1. Ga2VZr6, (10-10) film, slab thickness of about 13 Å, indexed in the ordered cell, Ga atoms nearest the surface replaced with In: r²SCAN density of states within about 0.2 eV of the Fermi energy 1.093 states/eV per atom
2. chalcopyrite copper gallium ditelluride, titanium substituting for copper (Ti_Cu), 1 of 8 replaced: r²SCAN (remark: doubtful: the moment doesn't fit the electron count, so bands are partly filled on this k-mesh) total spin magnetic moment of the cell 2.185 Bohr magnetons, largest on-site spin moment 1.557 Bohr magnetons
3. Ba3Mn2O9W (P-3m1, No. 164), neutral interstitial lithium (Li_i), supercell of 30 atoms: r²SCAN total spin magnetic moment of the cell 17 Bohr magnetons, largest on-site spin moment 3.744 Bohr magnetons
4. double perovskite Ba2FeO6W (Fm-3m, No. 225), bismuth substituting for iron (Bi_Fe), 1 of 4 replaced: PBEsol substitutional energy 2.74 eV